Calculated properties

Within DFT (r2SCAN), the (100) facet of AlCo2Ta2 in P4/mbm, no. 127 (6.8 Å thick film) is found to have a mean distance to the nearest neighbour of 2.481 Å, a distance between the film's outermost nuclei of 5.362 Å and a shortest distance between two atoms of 2.399 Å.
CoZrHf2 in Cmc21, no. 36 was studied in DFT (r2SCAN), where its volume equals 19.3 Å³ per atom.
HfGe2 in P6222, no. 180 was studied in HSEsol, where its calculated band gap equals 0.00 eV. In the lab, HfGe2 (Cmcm) shows a band gap of 0 eV (a metal, no gap).
A neutral Pt_Cu center in Cu2Pt9Mo in P4/mmm, no. 123 (48 atoms/cell) was studied in r2SCAN+D3(BJ)-ATM, where its density of states within about 0.4 eV of the Fermi level equals 0.945 states/eV per atom.
Within DFT (r2SCAN), the (10-10) facet of Pd2YSb in P63/mmc, no. 194 (11.7 Å thick film) is found to have a mean distance to the nearest neighbour of 2.727 Å, a distance between the film's outermost nuclei of 10.06 Å and a shortest distance between two atoms of 2.622 Å.
Within PBEsol+D3(BJ), a Sn_Ga center (site 5 of 5) in AlGa5AsSb5 in Pm, no. 6 (1 of 20 replaced) is found to have a calculated gap between filled and empty levels of 0.000 eV.
Within DFT (r2SCAN), a neutral Zr vacancy in a sheet of ZrBrCl (36-atom cell) is found to have a net spin moment of the cell of 2 μB and a largest spin moment on one atom of 0.343 μB.
Within DFT (r2SCAN), a (110)-oriented slab of SnZnRhIr (~9 Å thick, outermost Ir replaced by Ru) (remark: doubtful) is found to have a density of states within about 0.2 eV of the Fermi level of 0.497 states/eV per atom.
Within SCAN+rVV10, Ga substituting for Ge in Pd7Ge in Fm-3m (1 in 4) (remark: doubtful: it includes the strain energy of another functional's geometry) is found to have a substitution energy of -0.29 eV.
The (110) facet of Al3Co2Ti in P4/mmm, no. 123 (9.9 Å thick film) was studied in DFT-LDA, where its density of states within about 0.2 eV of the Fermi level equals 0.829 states/eV per atom.
Within vdW-DF-C09, a (100)-oriented slab of SnInZn2Ba (film thickness ~9 Å, plane indexed on the ordered lattice, Ag replacing the outermost In atoms) is found to have a work function of 2.87 eV.
A Cr_Zn center in SnZnCu2S4 in I-42m, no. 121 (1 of 5 replaced) was studied in r2SCAN+rVV10, where its substitution energy equals 0.75 eV.
Within AM05, a (0001) film of Li (about 15 Å thick, with Ag for the outermost Li) is found to have a density of states within about 0.2 eV of the Fermi level of 0.376 states/eV per atom.
Within DFT (r2SCAN), the (11-20) facet of MoNbHf2C4 in R3m, no. 160 (6.4 Å thick film) is found to have a mean distance to the nearest neighbour of 2.093 Å, a distance between the film's outermost nuclei of 4.776 Å and a shortest distance between two atoms of 1.998 Å.
Within r2SCAN+rVV10, Ni4Pd4Co in I4/mmm, no. 139 is found to have a calculated band gap of 0.00 eV.
Within hybrid DFT (HSE06), a (010)-oriented slab of PbS2 (~10 Å thick, outermost Pb replaced by Mn) (remark: doubtful) is found to have an electron affinity of 4.60 eV.